Computed values

At the ωB97M-V//ωB97X-D3(BJ) level, the gas-phase dissociative electron attachment e⁻ + POBr → PO⁻ + Br (remark: not checked against measurements) shows a thermochemical threshold energy at 0 K of 2.01 eV.
According to DFT (r2SCAN), N on O's site next to interstitial H in HfO2 in Pca21 (in its lowest form at each charge) (remark: not checked against measurements) has a relaxation volume (charge -2, Fermi level at the valence band top) of 6.6 Å³, a relaxation volume (charge -2, Fermi level at the conduction band bottom) of 3.0 Å³, a slope of the formation energy with tensile biaxial strain in the (001) plane (charge -2, Fermi level at the valence band top) of -67 meV/% and a slope of the formation energy with tensile strain under uniaxial stress along [100] (charge -2, Fermi level at the valence band top) of 36 meV/%.
At the rev-vdW-DF2 level, the Ru(10-10) slab with a single Si-for-Ru substitution at 0.7 Å depth (remark: this method missed its lab check on pure metals) shows a substitution energy (Si taken from solid Si, Ru returned to solid Ru) of -1.51 eV and a segregation energy (from the like site 4.6 Å deep, negative if this site is favored) of -1.22 eV.
At the rev-vdW-DF2//r2SCAN+rVV10 level, CF3COOH on the fully Si–OH terminated 4H-SiC(0001) surface (non-dissociative adsorption, θ = 1.02 nm⁻²) (remark: not checked against measurements; an idealized termination) shows an adsorption energy (negative if bound) of -0.63 eV.
At the r2SCAN+rVV10 level, initially bare a-Al2O3 with 7.2 HCl adsorbed per nm² (periodic surface cell, 1.11 nm² in area) (remark: a rebuilt layer, which a real surface needn't reach; one patch of a glass that a learned potential made) shows a number of broken back bonds in the cell of 9.
At the r2SCAN+rVV10 level, an M-phase (P21/c) Hf0.5Zr0.5O2 (111) film with 5 layers of metal ions and vacuum on both sides (Hf/Zr alternating plane by plane, after adsorption of 3 HCl per side per 49 Å² cell) (remark: not checked against measurements) shows a surface energy (mean of both faces, relative to the crystal and free HCl at 0 K) of 0.08 J/m2, an energy relative to the bulk monoclinic (P21/c) phase and free HCl at 0 K of 25.4 meV per cation and an energy change from the bare film (per HCl taken up, negative if favorable) of -1.590 eV.
At the r2SCAN-D4//PBE0-D3(BJ) level, the gas-phase reaction Si(vinyl)F3 → SiF3 + vinyl (remark: not checked against measurements) shows a bond dissociation enthalpy at 298 K of 418.8 kJ/mol.
According to ωB97M-V/SMD//B3LYP-D4, the third transition state in the aqueous cleavage of the Si-O bond of Si(OH)3-OHf(OH)3 (a cluster model of a silicate of Hf) by OH⁻ (3 further explicit waters, etchant at 1 mol/L, associative path; at this point: Si-O breaks) has a Si-O Wiberg bond order (bond to the leaving group) of 0.23, an intrinsic atomic orbital charge on the central Si of 1.89 e and an intrinsic atomic orbital charge on the leaving O of -0.86 e.
According to HSE06 ΔSCF on r2SCAN+rVV10 geometries, a C atom (in C2F3O2; bonded to 3 F and C) of reacted CF3COOH (split into C2F3O2 (on Zr) and H (on O)) on hydroxylated monoclinic ZrO2(-111), with 4.5 bridging OH per nm² (coverage 0.75 per nm²) (remark: not checked against measurements; other products may be lower; less sure, as electrons probably drifted into a level that the hole pulls down) has a core-level C 1s binding-energy shift (relative to C bonded to 3 F and C in gaseous CF3COOH) of -1.59 eV.
According to DFT-PBEsol, a 3-atom Cu cluster on bare TiN(111), ending in Ti (lowest flat-lying form) (remark: the slab's magnetism may be an artefact) has a shortest Cu-Cu distance within the cluster of 2.57 Å, a shortest distance to a surface Ti atom of 2.52 Å, a net Bader charge on the cluster of -1.73 e, a net Hirshfeld spin moment on the cluster of 0.0 μB and an adhesion energy against the free cluster frozen in this shape (positive if bound) of 8.50 eV.
According to r2SCAN with semicore states, an O atom (bonded to 1 In and 2 Ga at 1.92 to 2.09 Å) in amorphous In-Ga oxide (In:Ga = 1:5) (defect-free, quenched sample 1) (remark: such values missed their lab check; a learned potential made the glass) has a quadrupole coupling C_Q of ¹⁷O of 5.05 MHz.
According to ωB97X-D3(BJ), gaseous PbOCl2⁻ (doublet, anion of: dichlorooxolead) has a Pb-O distance of 2.158 Å, a Pb-Cl distance (center to ligand) of 2.556 Å, a Cl-Pb-Cl angle of 97 degrees and a Cl-Pb-O angle of 98 degrees.
At the HISS level, interstitial H near the interface of nitrided SiO2 on the polar faces of 4H-SiC (3.5 Å into the amorphous SiO2 from interface 1, the Si face, (0001), of 4H-SiC against nitrided SiO2, bonded to 1 O at charge +1, bonded to 1 Si at charge -1) (remark: one site in one model; a metastable level in HSE06; its depth differs with its charge; the same calculation in HSE06 missed its lab check) shows a transition level above valence band of 4H-SiC (+1/0) of 3.32 eV.
At the PBEsol ΔSCF on r2SCAN+rVV10 geometries level, a C atom (bonded to F and 2 C, and to Zn of the surface) of intact adsorbed hexafluorobutadiene on bare amorphous InGaZnO4 (coverage 0.86 per nm²) (remark: its lab check passed, but had no case like this; one small patch, and a learned potential made the glass; a bond of the surface opens) shows a core-level C 1s binding energy (from the vacuum level of the adsorbate-free surface, calibrated to one measured line) of 292.06 eV.
At the LDA on r2SCAN+rVV10 geometries level, the 180° domain boundary on (10-10) in wurtzite Al0.917Yb0.083N (inversion domain boundary of zigzag IDB* type, one randomly generated alloy arrangement with 216 sites) (remark: not checked against measurements) shows a wall energy of 207 mJ/m² and a mean barrier for the wall to move one step, held flat of 503 mJ/m².
At the rev-vdW-DF2 level, the reaction HCl* + O* → OH* + Cl* on Al-terminated θ-CuAl2(001) (remark: not checked against measurements) shows a reaction energy (each species adsorbed separately) of -0.77 eV.
According to ωB97M-V//ωB97X-D3(BJ), gaseous Rh(C4H6)⁻ (singlet, anion of: (butadiene)rhodium) (remark: a ground state's spin is unsure) has an electronic energy of the triplet relative to the singlet of 0.05 eV.
At the DD-RSH-CAM level, interstitial P in α-As2Te3 in C2/m (remark: this charge state isn't settled) shows a distance from the P atom to its nearest neighbour, Te (charge +3) of 2.46 Å and a distance from the P atom to its nearest neighbour, As (charge -1) of 2.41 Å.
At the DFT-PBEsol level, randomly placed Si vacancies in CoSi in P213 (3.1 per 100 lattice sites, or 6% of the Si sites, begun with parallel moments) shows a rough share of the projected density of states at the Fermi level (on Co) of 96 % and a rough share of the projected density of states at the Fermi level (on Si) of 4 %.
According to transition-state theory on rev-vdW-DF2//r2SCAN+rVV10, the reaction MoCl5 → MoCl4* + Cl* at a full inhibitor layer of isopropanol (bound by iPrOH → C3H7O* + ½ H2; 3.9 per nm²), less one molecule per cell, on bare Mo(110) surface (1.54 nm² slab cell, gas phase at 10 Pa) (remark: not checked against measurements; an unconfirmed saddle; other bonds change too; the inhibitors move aside, over an unknown barrier; with estimated vibrations) has a log10 of the net rate per site in s⁻¹, ignoring competing reactions (250 °C) of 4.1, a log10 of the net rate per site in s⁻¹, ignoring competing reactions (400 °C) of 4.1 and a log10 of the net rate per site in s⁻¹, ignoring competing reactions (550 °C) of 4.0.
According to r2SCAN+rVV10, the reaction O-MoCl4* + H2 → O-MoHCl3* + HCl (co-reactant's ligand exchange; following O-H* + MoCl5 → O-MoCl4* + HCl; the grafted Mo is bonded to one O of the surface) on α-cristobalite SiO2(101) with 4.9 single silanols per nm² (1.63 nm² cell) has a length of the new Mo-H bond in the product of 1.66 Å.
At the LAK on r2SCAN geometries level, an O atom (bonded to 1 In, 2 Ga and 1 Zn at 1.94 to 2.25 Å) in amorphous In-Ga-Zn oxide (In:Ga:Zn = 3:1:1) (defect-free, quenched sample 1) (remark: such values missed their lab check; a learned potential made the glass) shows a quadrupole coupling C_Q of ¹⁷O of 1.47 MHz.
At the rev-vdW-DF2 level, AlH3(N(CH3)3) adsorbed on Al/Sc-terminated Al3Sc(111) precovered with 6.9 Cl per nm² (slab area 1.16 × 10⁻¹⁴ cm² per cell) (remark: this method missed its lab check on clean surfaces; an adsorbed state may be short-lived; it may split as it lands) shows an adsorption energy (negative if bound) of -1.23 eV and a change in adsorption energy from the clean surface (positive if weaker) of 0.27 eV.
According to LAK on r2SCAN geometries, a Zn atom (bonded to 6 O; to 5 O without the defect; 2.59 Å from the defect) at interstitial H (charge +1; as a hydroxyl; nearest metals Zn at 2.4 Å, Zn at 2.6 Å, In at 2.7 Å, In at 2.7 Å and In at 2.8 Å) in amorphous phase of In-Ga-Zn-O with 2:2:1 cation stoichiometry (remark: such values missed their lab check; a learned potential made the glass) has a quadrupole coupling C_Q of ⁶⁷Zn of -14.8 MHz.